- ZrTi5Co6 (Cmmm): DFT-r2SCAN mean Bader charge on zirconium atoms 1.36 e, mean Bader charge on titanium atoms 1.31 e, mean Bader charge on cobalt atoms -1.32 e
- ZnVSiO5 (P-1): r²SCAN+U mean Bader charge on zinc atoms 1.39 e, mean Bader charge on vanadium atoms 2.28 e, mean Bader charge on silicon atoms 3.32 e, mean Bader charge on oxygen atoms -1.40 e
- BaPtAuSn2 (P4/nmm): DFT-r2SCAN mean Bader charge on barium atoms 1.30 e, mean Bader charge on platinum atoms -1.35 e, mean Bader charge on gold atoms -0.82 e, mean Bader charge on tin atoms 0.43 e
- Pt14CuGa (Amm2): DFT-r2SCAN mean Bader charge on platinum atoms -0.10 e, mean Bader charge on copper atoms 0.42 e, mean Bader charge on gallium atoms 0.96 e
- Ni2PtCu3 (R-3m): DFT-r2SCAN mean Bader charge on nickel atoms 0.09 e, mean Bader charge on platinum atoms -0.70 e, mean Bader charge on copper atoms 0.17 e
- C10H8Br2Cl2CuN2 (P21/c): r²SCAN+rVV10 mean Bader charge on nitrogen atoms -1.32 e, mean Bader charge on hydrogen atoms 0.11 e, mean Bader charge on copper atoms 1.02 e, mean Bader charge on carbon atoms 0.20 e, mean Bader charge on bromine atoms -0.01 e, mean Bader charge on chlorine atoms -0.63 e
- magnesium hexafluorogermanate (Fm-3m): DFT-r2SCAN mean Bader charge on magnesium atoms 1.82 e, mean Bader charge on germanium atoms 2.87 e, mean Bader charge on fluorine atoms -0.78 e
- NH4Ge3O4(BO4) (P-1): DFT-r2SCAN mean Bader charge on nitrogen atoms -1.17 e, mean Bader charge on hydrogen atoms 0.51 e, mean Bader charge on germanium atoms 2.52 e, mean Bader charge on boron atoms 2.44 e, mean Bader charge on oxygen atoms -1.36 e
- MgNiP2O7 (P-1): r²SCAN+U mean Bader charge on magnesium atoms 1.79 e, mean Bader charge on nickel atoms 1.43 e, mean Bader charge on phosphorus atoms 3.89 e, mean Bader charge on oxygen atoms -1.57 e
- Hf3Ti3CoTe2 (P-62m): DFT-r2SCAN mean Bader charge on hafnium atoms 0.90 e, mean Bader charge on titanium atoms 1.01 e, mean Bader charge on cobalt atoms -2.18 e, mean Bader charge on tellurium atoms -1.79 e
- Ca3Au2Ge (Cmmm): DFT-r2SCAN mean Bader charge on calcium atoms 1.38 e, mean Bader charge on gold atoms -1.34 e, mean Bader charge on germanium atoms -1.44 e
- LiYUSe4 (Imma): r²SCAN+rVV10 mean Bader charge on lithium atoms 0.90 e, mean Bader charge on yttrium atoms 1.96 e, mean Bader charge on uranium atoms 2.00 e, mean Bader charge on selenium atoms -1.21 e
- In2AmTe4 (Cccm): r²SCAN+rVV10 mean Bader charge on indium atoms 0.81 e, mean Bader charge on americium atoms 1.38 e, mean Bader charge on tellurium atoms -0.75 e
- CaY2Zn6 (P6/mmm): DFT-r2SCAN mean Bader charge on calcium atoms 1.36 e, mean Bader charge on yttrium atoms 1.63 e, mean Bader charge on zinc atoms -0.77 e
- La3GaI3 (I4132): r²SCAN+rVV10 mean Bader charge on lanthanum atoms 1.45 e, mean Bader charge on gallium atoms -2.02 e, mean Bader charge on iodine atoms -0.77 e
- Fe7Se8 (P3121): DFT-r2SCAN mean Bader charge on iron atoms 1.00 e, mean Bader charge on selenium atoms -0.87 e
- La6As4P (Cmcm): r²SCAN+rVV10 mean Bader charge on lanthanum atoms 1.49 e, mean Bader charge on arsenic atoms -1.76 e, mean Bader charge on phosphorus atoms -1.88 e
- Cs3MnBr5 (I4/mcm): r²SCAN+U+rVV10 mean Bader charge on cesium atoms 0.84 e, mean Bader charge on manganese atoms 1.28 e, mean Bader charge on bromine atoms -0.76 e
- ScVPt6 (P4/mmm): DFT-r2SCAN mean Bader charge on scandium atoms 1.72 e, mean Bader charge on vanadium atoms 1.44 e, mean Bader charge on platinum atoms -0.53 e
- LaVSi (P4/nmm): DFT-r2SCAN mean Bader charge on lanthanum atoms 1.08 e, mean Bader charge on vanadium atoms 0.68 e, mean Bader charge on silicon atoms -1.76 e
- Cs2TlGaCl6 (Fm-3m): r²SCAN+rVV10 mean Bader charge on cesium atoms 0.89 e, mean Bader charge on thallium atoms 0.76 e, mean Bader charge on gallium atoms 1.68 e, mean Bader charge on chlorine atoms -0.70 e
- Ca3Ni2Cu2P4 (P-3m1): DFT-r2SCAN mean Bader charge on calcium atoms 1.42 e, mean Bader charge on nickel atoms 0.12 e, mean Bader charge on copper atoms -0.12 e, mean Bader charge on phosphorus atoms -1.06 e
- Ti2VSi2 (P4/mbm): DFT-r2SCAN mean Bader charge on titanium atoms 1.23 e, mean Bader charge on vanadium atoms 0.55 e, mean Bader charge on silicon atoms -1.51 e
- Ba2Pt5Ge4 (Cmce): DFT-r2SCAN mean Bader charge on barium atoms 1.36 e, mean Bader charge on platinum atoms -0.81 e, mean Bader charge on germanium atoms 0.34 e